Simulation summary

According to r2SCAN, P at the Σ3 symmetric tilt boundary with (112) boundary plane and [1-10] tilt axis in fcc Rh (one Rh atom replaced by solute per 0.71 nm² of GB, 0.5 Å from the boundary plane) (remark: this method missed its lab check) has an E_seg vs. substitutional solute in bulk Rh (E_seg < 0: segregation favored) of -0.73 eV.